Simulation summary

Na3PAs2Br2 (Fmm2, no. 42)
functional: PBEsol
formation energy per atom: -0.62 eV/atom

Nb2SSe3 (P-6m2, no. 187)
functional: LDA
remark: doubtful: it includes the strain energy of another functional's geometry
formation energy per atom: -0.98 eV/atom

Ge3Si5 (Cmm2, no. 35)
functional: PET-OMat-S (machine-learned potential)
formation energy per atom: 0.02 eV/atom

In3Cu5O4 (P2)
functional: PBE
formation energy per atom: -0.44 eV/atom

In3Al2As4P (R3m)
functional: PBE+D3
formation energy per atom: -0.34 eV/atom

CaTiO2Te (P3m1)
functional: PBE
formation energy per atom: -2.26 eV/atom

K2PbZnAs2 (P-6m2, no. 187)
functional: PBE+D3
formation energy per atom: -0.21 eV/atom

MoFe6Co (P-6m2, no. 187)
functional: MACE-MPA-0 (machine-learned potential)
formation energy per atom: 0.14 eV/atom